{"compound": "initially clean β-Si₃N₄(101̄0) surface after adsorption of 6.8 HBr molecules per nm²", "system": "A = 1.32 nm² per surface cell", "method": "r2SCAN+rVV10", "remark": "a rebuilt layer, which a real surface needn't reach", "modification-induced vacuum level shift, measured against the potential deep inside the slab [eV]": -0.46}